Q: What does r²SCAN on HSE06 geometries give for P incorporated on the O sublattice in bixbyite indium oxide (charge +2, spin 1/2, about C1 symmetry, nucleus: In with 4 O at 2.07 to 2.17 Å and 1 P at 2.36 Å, 2.36 Å from the atom with the most spin) (remark: this charge is never the stable one)?
A: The NQCC of ¹¹⁵In is -170 MHz and the integrated spin magnetization in the atom's Voronoi volume is 0.005 electrons.